DFT results

MgZnNiTi3O9 in P3, no. 143 was studied in r2SCAN+U, where its stiffness matrix element C11 equals 347 GPa, its stiffness matrix element C12 equals 163 GPa, its stiffness matrix element C13 equals 110 GPa, its stiffness matrix element C33 equals 281 GPa, its stiffness matrix element C44 equals 66.8 GPa and its stiffness matrix element C14 equals -14.9 GPa.
Within r²SCAN, CuGa in C2/m, no. 12 is found to have a real part of the dielectric constant at a wavelength of 633 nm of -9.8 and a dielectric loss factor ε″ at 633 nm wavelength of 29.